Computed values

breakdown of CHCN already adsorbed on tungsten (110) into CH* and CN* / r2SCAN+rVV10//rev-vdW-DF2 (remark: the same calculation in rev-vdW-DF2 missed its lab check) / intrinsic activation energy of the surface step, from the adsorbed reactant: 0.36 eV
polar orthorhombic (Pca21) ZrO2 with Ba on 3.12% of the cation sites and compensating vacancies on 1.56% of the O sites, clamped to the polar phase's (111) plane at -1% biaxial strain, in its own lowest orientation, one quasi-random Zr31BaO63 cell / r2SCAN+rVV10 (remark: not checked against measurements) / relative energy with respect to the ferroelectric Pca2_1 film: 0.0 meV per formula unit
rutile modification of TiO₂, (100) film strained 50% of the way to the lattice of RuO2, space group Pnn2, the ideal rutile cell's axes, single domain at 0 K and fixed strain / DFT (PBEsol) (remark: the same calculation in r2SCAN+rVV10 missed its lab check; functionals disagree on how polar it is; the cell is polar, so this may be a frozen ferroelectric's response; undoped rutile TiO2 comes out much too soft) / ⟨ε_s⟩: 167 / through-thickness static relative permittivity: 183 / static dielectric constant ε_0 in the a direction: 183 / static permittivity ε_b: 162 / static k value in the c direction: 157
splitting of SiCl₃N(CH₃)₂* into N(CH₃)₂* and SiCl₃* on the CoSi₂(111) surface with silicon as the outermost layer / optB88-vdW//rev-vdW-DF2 (remark: the same calculation in rev-vdW-DF2 missed its lab check; only an estimate, as no saddle converged) / intrinsic activation energy of the surface step, from the adsorbed reactant: 1.25 eV / E_TS − E(gas-phase reactant): 0.47 eV
amorphous Al₂O₃ with 7.2 OH per 100 Å² of surface, reaction C2H5S* + H* → EtSH at a full inhibitor layer of ethanethiol (bound by EtSH + OH* → C2H5S* + H2O; 4.5 per nm²), cell footprint 1.11 nm² / r2SCAN+rVV10 (remark: this method missed its lab check on layers' densities and losses; one patch of a glass that a learned potential made; the slab has a lower form) / energy of reaction to the adsorbed products: 0.75 eV / energy change of reaction, with the gaseous product released from the surface: 1.86 eV / product desorption energy: 1.11 eV
amorphous SiO₂ with 4.1 OH per 100 Å² of surface, reaction [C4H10O2Si]H* + HfCl4 → [C4H10O2Si]HfCl3* + HCl at a full inhibitor layer of butyltrihydroxysilane (bound by Si(nBu)(OH)3 + H* → SiC4H11O2* + H2O; 2.8 per nm²), less one molecule per cell,, cell footprint 1.45 nm², gas pressure set to 10 Pa / transition-state theory on rev-vdW-DF2//r2SCAN+rVV10 (remark: not checked against measurements; one patch of a glass that a learned potential made; the slab has a lower form; with estimated vibrations) / log10(r_net / s⁻¹) per site at 150 °C, competing reactions neglected: 4.1 / log10(r_net / s⁻¹) per site at 250 °C, competing reactions neglected: 4.1 / log10(r_net / s⁻¹) per site at 350 °C, competing reactions neglected: 4.1
isolated neutral Li–Bi atom pair, lowest-energy electronic solution found, vs. two non-interacting atoms / scalar-relativistic r2SCAN (remark: not checked against measurements; lacks spin-orbit coupling, which matters here) / interaction energy at a separation of 1.3 Å: 13.78 eV / interaction energy at a separation of 1.4 Å: 9.727 eV / interaction energy at a separation of 1.5 Å: 6.972 eV / interaction energy at a separation of 1.6 Å: 4.759 eV / interaction energy at a separation of 1.8 Å: 1.853 eV / interaction energy at a separation of 2 Å: 0.274 eV
amorphous In-Ga-Zn oxide (In:Ga:Zn = 10:1:1), In atom (bonded to 4 O and 1 H; to 5 O without the defect; 2.01 Å from the defect) at an O vacancy holding one H (charge +1; as H on metal; the missing O was bonded to 4 In; nearest metals In at 2.2 Å, In at 2.2 Å, In at 2.5 Å, In at 3.1 Å and Zn at 3.4 Å) / r2SCAN meta-GGA (remark: not checked against measurements; a learned potential made the glass; without the cell's charged background, about 0.2 eV higher per unit of positive charge; with the core hole its sign may differ) / ΔE_B(In 1s, initial state) with respect to the pristine-film In average: 0.20 eV / initial-state In 1s core-level shift (CLS) from the same atom's binding energy in the pristine structure: 0.40 eV
proton bound to oxygen at the 180-degree domain wall on (100) in polar orthorhombic (Pca21) ZrO₂, same tetragonal distortion in both domains, no polar-layer offset, q = +1, defect at nonpolar parent coordinates (0.25, 0.75, 0.25), 3-coordinate O site, 51 Å² of DW per defect, DW motion without O leaving its cation tetrahedron / r2SCAN+rVV10 (remark: not checked against measurements; the fixed cell favours places midway through a step; depends on the cell's width; a lower path may be missing; uncorrected for its images' field, which can attract the wall) / migration barrier for the domain-wall step through the defect, easier direction: 0.576 eV / ΔE‡ of the domain-wall step through the defect, harder direction: 0.663 eV / maximum cumulative energy rise as the domain wall passes the defect, easier direction: 0.734 eV / overall energy barrier for the domain wall to pass the defect, harder direction: 0.740 eV
amorphous indium gallium zinc oxide with an atomic ratio of In:Ga:Zn = 2:2:1, H atom (of a hydroxyl; nearest O at 0.971 and 2.12 Å; its O has Zn at 2.02 Å (which has 4 O), Ga at 2.03 Å (5 O), In at 2.30 Å (6 O)) at interstitial H (charge +1; as a hydroxyl; nearest metals Ga at 2.4 Å, In at 2.5 Å, Ga at 2.5 Å, Zn at 2.6 Å and Ga at 2.9 Å) / LAK on r2SCAN geometries (remark: such values missed their lab check, which had only other elements; a learned potential made the glass) / ²H quadrupolar coupling constant (C_Q): 0.274 MHz / electric-field-gradient (EFG) asymmetry η: 0.07
amorphous In-Zn oxide (In:Zn = 1:2), In atom (bonded to 5 O; to 6 O without the defect; 2.66 Å from the defect) at an O vacancy (charge +2; the missing O was bonded to 4 In; nearest metals In at 2.4 Å, In at 2.4 Å, In at 2.5 Å, In at 2.7 Å and Zn at 3.0 Å) / r2SCAN meta-GGA (remark: not checked against measurements; a learned potential made the glass; the structure isn't a minimum in HSE06; without the cell's charged background, about 0.2 eV higher per unit of positive charge; with the core hole its sign may differ) / ΔE_B(In 1s, initial state) with respect to the pristine-film In average: -0.32 eV / initial-state In 1s core-level shift (CLS) from the same atom's binding energy in the pristine structure: -0.02 eV
ion-pair production in the gas phase (e + Si(NH₂)₃ → Si(NH₂)₂⁺ + NH₂⁻ + e) / B2GP-PLYP-D3(BJ)//ωB97X-D3(BJ) (remark: not checked against measurements) / thermodynamic energy threshold E_thr at 0 K: 9.89 eV